Calculations on a shorted capacitor of polar (Pca21) Hf0.5Zr0.5O2 (001) between Mo(110) electrodes (8 cation planes thick, ordered alloy, bcc Mo strained to fit the film, abrupt single-domain model, polarization counted from cubic fluorite, with 1/2 O removed for each outermost cation at its top interface, polarized toward the top interface) with PBEsol on r²SCAN+rVV10 geometries (remark: not checked against measurements) yield a change in electron barrier height at the top interface relative to the stoichiometric interface of -0.37 eV. Calculations on a ferroelectric Pca2_1 Hf0.5Zr0.5O2(001) film sandwiched between W(110) electrodes under short-circuit conditions (single-domain ordered alloy 8 cation planes thick, atomically sharp interfaces, body-centered cubic tungsten strained to the film, top contact with lanthanum replacing every outermost cation and 1/2 oxygen removed per replaced cation, polarization measured from cubic fluorite and directed away from that contact) with RPBE on r²SCAN+rVV10 geometries (remark: not checked against measurements) yield a change in electron barrier height at the top interface relative to the stoichiometric interface of 0.62 eV.